1. monoclinic Cl2F2Hf (space group P2/c): HSE06 hybrid DFT calculated band gap 5.99 eV
2. orthorhombic F2Ga2GeO4 (space group Pnma): r2SCAN meta-GGA splitting of the top two valence bands 0.00 eV